P-3m1 CaMg2Sb2(0001) on P63/mmc MoSe2(0001), fit 2 by r²SCAN+rVV10 with HSE06 band edges => valence offset (film less substrate) 1.33 eV, conduction offset (film less substrate) 1.10 eV
calcium selenide (100)/xenon(100) junction by r²SCAN+rVV10 with HSE06 band edges => valence offset (film less substrate) 3.43 eV, conduction offset (film less substrate) -0.698 eV
calcium oxide (100)/strontium yttrium oxide (001) junction by r²SCAN+rVV10 with HSE06 band edges => valence offset (film less substrate) 0.314 eV, conduction offset (film less substrate) 0.325 eV
Na₃OCl(110)/trigonal silicon nitride (101̄0) junction by r²SCAN+rVV10 with HSE06 band edges => valence offset (film less substrate) -0.179 eV, conduction offset (film less substrate) -2.66 eV